| Formula | Symmetry | Case | Functional | Quadrupolar coupling constant CQ of ¹¹⁵In [MHz] | Atomic spin population (Voronoi partitioning) [electrons] |
|---|---|---|---|---|---|
| bixbyite In₂O₃ | Ia3̄ | point defect N_O, charge 0, spin 1/2, about C1 symmetry, nucleus: In with 5 O at 2.10 to 2.21 Å and 1 N at 2.48 Å, 2.48 Å from the atom with the most spin | DD-PBE0 on HSE06 geometries | -114 | 0.018 |
| InGaZnO₄ | P2/m | V_In–V_O center, Ga and Zn ordered in rows, charge 0, spin 1/2, on the In site with 6 O at a mean 2.19 Å and the O site with 3 In and 1 Zn at a mean 2.12 Å, about Cs symmetry, nucleus: In with 6 O at 2.15 to 2.21 Å, 3.82 Å from the atom with the most spin | r²SCAN on HSE06 geometries | 138 | 0.000 |